{"formula": "reaction Ir(cod)(Cp)* → Ir(cyclo[CCH2CH2CHCHCH2CH2CH])(Cp)* + H* on Ir(111) precovered with 5.6 CO per nm²", "case": "1.61 nm² cell, cod: 1,5-cyclooctadiene", "xc": "rev-vdW-DF2", "remark": "this method missed its lab check on clean surfaces' barriers; any barrier to entering the layer is left out", "transition-state energy relative to the gas-phase reactant [eV]": -0.35}
{"formula": "decomposition of surface-bound MoO2Br2 to surface-bound MoO2Br and Br on Mo(321) already carrying 6.3 Br adatoms per nm²", "case": "cell cross-section 1.11 nm^2", "xc": "r2SCAN+rVV10//rev-vdW-DF2", "remark": "the same calculation in rev-vdW-DF2 missed its lab check on clean surfaces' barriers; the saddle has no imaginary mode on a rigid slab; the layer rearranges into a higher form than its reference, and a lower one may exist", "transition-state energy relative to the gas-phase reactant [eV]": -3.71}
{"formula": "reaction Ru(cymene)(chd)* → Ru(chd)* + cymene* on Ru(0001) precovered with 5.0 H per nm²", "case": "1.59 nm² cell, chd: 1,3-cyclohexadiene, cymene: p-cymene", "xc": "optB88-vdW//rev-vdW-DF2", "remark": "the same calculation in rev-vdW-DF2 missed its lab check on clean surfaces' barriers; the search may have missed a lower arrangement of the layer; any barrier to entering the layer is left out; DFT didn't follow the whole path", "transition-state energy relative to the gas-phase reactant [eV]": -0.68}
{"formula": "the reaction SiClI3* → SiClI2* + I* on Si-terminated HfSi(210) (axes b < c < a)", "xc": "r2SCAN+rVV10//rev-vdW-DF2", "remark": "the same calculation in rev-vdW-DF2 missed its lab check; it probably has a faster way to split", "transition-state energy relative to the gas-phase reactant [eV]": -2.83}
{"formula": "Cl loss from RuCl2(CO)3* to give RuCl(CO)3* and Cl* on the Al-terminated (100) facet of RuAl already carrying 13.0 H adatoms per nm²", "case": "cell cross-section 1.07 nm^2", "xc": "optB88-vdW//rev-vdW-DF2", "remark": "the same calculation in rev-vdW-DF2 missed its lab check on clean surfaces' barriers; the layer rearranges into a higher form than its reference, and a lower one may exist; any barrier to entering the layer is left out", "transition-state energy relative to the gas-phase reactant [eV]": -4.64}
{"formula": "elementary step CH3OH* ⟶ CH2OH* + H* on a Rh(111) surface precovered with hexafluoroacetylacetonate at 1.3 nm⁻²", "case": "1.57 nm² cell, hfac: hexafluoroacetylacetonate", "xc": "r2SCAN+rVV10//rev-vdW-DF2", "remark": "the same calculation in rev-vdW-DF2 missed its lab check on clean surfaces' barriers; any barrier to entering the layer is left out; the slab's lower magnetic state isn't used", "transition-state energy relative to the gas-phase reactant [eV]": -0.58}